compound  case  theory  remark  magnitude of the transition state's imaginary frequency (rigid slab) [cm-1]  zero-point correction to the forward barrier [eV]
the reaction Ru(cymene)(chd)* → Ru(chd)* + cymene* on Ru(10-15)  chd: 1,3-cyclohexadiene, cymene: p-cymene  rev-vdW-DF2  the barrier may be too low, as DFT didn't follow the whole path  53  -0.06